Task: estimate the optB86b-vdW result for ordered Sn0.5Ge0.5Sb2Te4 [P-1].
Answer: electronic density of states near the Fermi level (within about 0.4 eV) 0.454 states/eV per atom

Q: What does r2SCAN give for a neutral Ni vacancy in CoNi3Si8 [Pm-3m] (24-atom cell, from the pure elements) (remark: doubtful: it includes the strain energy of another functional's geometry)?
A: The E_f is 2.79 eV.

Task: estimate the rigid-ion Morse (force field) result for ordered Ba0.5Sr0.25Ca0.25TiO3 [I4/mmm].
Answer: Hill-averaged shear modulus GH 90.38 GPa, Hill Young's modulus EH 229.7 GPa, Γ-point frequency of the computational cell's topmost phonon branch 831.5 cm⁻¹, Poisson's ratio (Hill) 0.271, longitudinal sound velocity vl (polycrystalline) 7.354 km s⁻¹ and transverse sound velocity vt of the polycrystalline aggregate 4.125 km s⁻¹

Task: estimate the LDA result for a neutral missing Sb atom (next to 2 Se and 4 Te) in a sheet of BiSbSeTe2 (20-atom host supercell, chemical potentials taken from the elemental phases) (remark: doubtful: it includes the strain energy of another functional's geometry).
Answer: E_f 1.90 eV